Crystal & Symmetry & Theory & C$_{abs}$/V of a small sphere in water (400–700 nm) [μm²/μm³] & C$_{abs}$/V of a small sphere in water (700–1350 nm) [μm²/μm³] \\
\hline
CaMgRh$_{4}$ & F-43m & r2SCAN & 15 & 2.4 \\